Nb5Ru6Pt (Immm, orthorhombic) | r2SCAN meta-GGA | density of states within about 0.4 eV of the Fermi level: 0.675 states/eV per atom
Ca3Pt2Rh2Ge4 (Immm, orthorhombic), neutral Rh-on-Ge antisite (Rh(Ge)) (3-fold site), 33-atom simulation cell | GGA-PBEsol | density of states within about 0.4 eV of the Fermi level: 0.420 states/eV per atom
La6As2SeS3 (C2/m, monoclinic) | r2SCAN meta-GGA | density of states within about 0.4 eV of the Fermi level: 0.454 states/eV per atom
ScB4 (P4/mbm, tetragonal) | r2SCAN meta-GGA | density of states within about 0.4 eV of the Fermi level: 0.123 states/eV per atom
Y6As2Sb3Bi (P-1, triclinic), Sn incorporated on the Sb sublattice (Sn(Sb)) (site 2 of 2), site fraction 1/12 | r2SCAN meta-GGA | density of states within about 0.4 eV of the Fermi level: 0.168 states/eV per atom
Pd6Al5 (C2/m, monoclinic) | HSE06 hybrid DFT | density of states within about 0.4 eV of the Fermi level: 0.301 states/eV per atom
TaWV2S8 (P-6m2, hexagonal), neutral missing S atom (Va(S)) (site 4 of 4), 36-atom simulation cell | rVV10 | density of states within about 0.4 eV of the Fermi level: 0.421 states/eV per atom | spin polarisation near the Fermi level: -24.11 % | net spin moment of the cell: 5.517 μB | largest spin moment on one atom: 0.841 μB
B2 PdCu (Pm-3m, cubic) | optB88-vdW | density of states within about 0.4 eV of the Fermi level: 1.146 states/eV per atom
Ti3Bi (C2/c, monoclinic) | r2SCAN meta-GGA | density of states within about 0.4 eV of the Fermi level: 0.990 states/eV per atom
PdCuAl2 (P4/mmm, tetragonal), neutral Cu-on-Al antisite (Cu(Al)), 32-atom simulation cell | HSE06 hybrid DFT | density of states within about 0.4 eV of the Fermi level: 0.181 states/eV per atom
In3Ga3S8 (Imm2, orthorhombic) | PBEsol+D3(BJ) | density of states within about 0.4 eV of the Fermi level: 0.280 states/eV per atom
Ti5Pd2NiSi8 (Pm), Ta substituting for Ti (site 3 of 5), 20% Ta | r2SCAN meta-GGA | density of states within about 0.4 eV of the Fermi level: 0.445 states/eV per atom
Mn3Ge (Pm-3n, cubic) | r2SCAN meta-GGA | density of states within about 0.4 eV of the Fermi level: 0.584 states/eV per atom | spin polarisation near the Fermi level: -47.98 % | largest spin moment on one atom: 3.701 μB [measured: Mn3Ge (hexagonal, P63/mmc): ordered moment = 2 μB (for Mn, neutron diffraction)]
Sc3ZnAl3Ge2 (P31m), neutral Sc interstitial, 27-atom cell | r2SCAN meta-GGA | density of states within about 0.4 eV of the Fermi level: 0.494 states/eV per atom
SrLaIr (P3m1, trigonal) | r2SCAN meta-GGA | density of states within about 0.4 eV of the Fermi level: 0.509 states/eV per atom
Li5Cu (Amm2, orthorhombic) | r2SCAN meta-GGA | density of states within about 0.4 eV of the Fermi level: 0.377 states/eV per atom
Ta2Co (I4/mcm, tetragonal), Ge incorporated on the Ta sublattice (Ge(Ta)), site fraction 1/16 | HSE06 hybrid DFT | density of states within about 0.4 eV of the Fermi level: 0.618 states/eV per atom
TaWMo2P4 (P3m1, trigonal), Sb incorporated on the P sublattice (Sb(P)) (next to 3 Mo and 3 Ta), site fraction 1/16 | TM | density of states within about 0.4 eV of the Fermi level: 0.417 states/eV per atom
ikunolite (Bi4S3) (R-3m, rhombohedral), Te incorporated on the S sublattice (Te(S)) (6-fold site), site fraction 1/12 | r2SCAN meta-GGA | density of states within about 0.4 eV of the Fermi level: 0.179 states/eV per atom
ScFeGe (P4/nmm, tetragonal), Cr incorporated on the Fe sublattice (Cr(Fe)), site fraction 1/8 | HSE06 hybrid DFT | density of states within about 0.4 eV of the Fermi level: 0.349 states/eV per atom | spin polarisation near the Fermi level: -12.54 % | net spin moment of the cell: 23.1 μB | largest spin moment on one atom: 3.034 μB
delta-Al3Ni2 (P-3m1, trigonal), Fe incorporated on the Ni sublattice (Fe(Ni)), site fraction 1/18 | DFT-LDA | density of states within about 0.4 eV of the Fermi level: 0.339 states/eV per atom
Ti5Ru4Al (P4/mmm, tetragonal), neutral missing Al atom (v(Al)), 40-atom simulation cell | SG4 | density of states within about 0.4 eV of the Fermi level: 0.473 states/eV per atom
Sc4Ge3 (I-43d, cubic), In incorporated on the Ge sublattice (In(Ge)), site fraction 1/12 | LAK (remark: doubtful: the average over energy may be far from the value at the Fermi level itself, and can even change the other way) | density of states within about 0.4 eV of the Fermi level: 0.350 states/eV per atom
Rh4ScSn7 (Amm2, orthorhombic), well-separated dopants | optPBE-vdW | density of states within about 0.4 eV of the Fermi level: 0.437 states/eV per atom